First-principles data

With PET-MAD-S 1.6 (machine-learned potential), we obtain for ordered Ta0.5Nb0.5Ru3 [P4/mmm, no. 123] an enthalpy of mixing ΔH_mix from the Pm-3m end members NbRu3 and TaRu3 of -2.166 meV/atom.

Calculations on ordered Ta0.75Nb0.25Ru3 [Im-3m, no. 229] with optB88-vdW (remark: doubtful: it includes the strain energy of another functional's geometry) yield an enthalpy of mixing ΔH_mix from the Pm-3m end members NbRu3 and TaRu3 of -0.666 meV/atom.